orthorhombic NbRuRhPt in Pmmm / r²SCAN / electron-phonon resistivity at 300 K 10 micro-ohm cm
tetragonal WRu2Ga in P4/mmm / PET-OMat-S (machine-learned potential) / VRH shear modulus G 94.86 GPa / polycrystalline Young's modulus (Hill) 252.5 GPa / single-crystal elastic constant C11 344.3 GPa / single-crystal elastic constant C12 206.6 GPa / single-crystal elastic constant C13 214.0 GPa / single-crystal elastic constant C33 291.7 GPa
monoclinic Rb2ZrClI3Br2 in Cm, +3% [001] uniaxial strain / r²SCAN (remark: without LO-TO splitting) / highest phonon wavenumber at q = 0 (without LO–TO splitting) 295 cm-1
tetragonal Al3NSb2 in I-4m2 / HSE06 / calculated energy gap 0.0 eV
orthorhombic Hf3CO2 in Immm, under biaxial strain of +1% in the (001) plane / HISS+SOC / calculated energy gap 0.0 eV
monoclinic Sr2Sc2O2S3 in C2/m / MACE-MPA-0+D3(BJ) (machine-learned potential) (remark: without LO-TO splitting) / highest phonon wavenumber at q = 0 (without LO–TO splitting) 681 cm-1
tetragonal ScGaAlN3 in I4mm / PBEsol (remark: doubtful) / mean electronic dielectric constant ε∞ 9.900 / polarization-averaged long-wavelength refractive index 3.146
hexagonal W2Se3Te in P-6m2 / HSE06+D3(BJ) / lowest Γ-point phonon frequency excluding acoustic modes (imaginary reported as negative) 21.96 cm-1
monoclinic InGaTe2S in Cm / LDA (remark: doubtful: it includes the strain energy of another functional's geometry) / ΔHf -0.3 eV atom⁻¹
Ca2MoCuN2 in Pmmm / PET-OMat-S (machine-learned potential) / cell volume per atom 17 Å³ per atom
MgGePN in I212121 / PBEsol / hole conductivity effective mass (directional harmonic mean) 0.383 mₑ / VRH shear modulus G 43.18 GPa / polycrystalline Young's modulus (Hill) 111.5 GPa / Γ-point frequency of the computational cell's topmost phonon branch 590.5 cm-1 / E_mix (ref. MgGeP2 and MgGeN2, both I-42d) 186.3 meV per atom / νH 0.291
tetragonal MoZn2Al in P4/mmm, [100]–[001] shear strain: +4.5% / PET-OMAD-S (machine-learned potential) / E_strained − E_unstrained 9.252 meV per atom / shear stress 4.656 GPa
Y6InBiC2 in Fm-3m / LDA / density of states N(E) averaged over approximately EF ± 0.4 eV 0.408 states/eV per atom
TaCoIr2 in I-4m2 / r2SCAN+rVV10 / density of states N(E) averaged over approximately EF ± 0.2 eV 0.822 states/eV per atom / ⟨vF⟩ 2.737 10⁵ m/s
hexagonal La2PtPdP2 in P-6m2 / PBEsol / cell volume per atom 20 Å³ per atom
orthorhombic InGaSe2 in Pmn21, using the InGaS2 cell parameters / HSE12s / calculated min. direct gap 2.028 eV